Computed values

La2Rh4NiPtB2 (I4/mmm) by r²SCAN+rVV10 => average volume per atom 15 Å³/atom
BeHg4Se5 (I-4), -1% biaxial strain in the (001) plane by HSE06 hybrid DFT => average volume per atom 26 Å³/atom
HfTa2Cu intermetallic (P4/mmm) by r2SCAN meta-GGA => average volume per atom 17 Å³/atom
SrAg3Al2 intermetallic (P6/mmm) by r2SCAN meta-GGA => average volume per atom 21 Å³/atom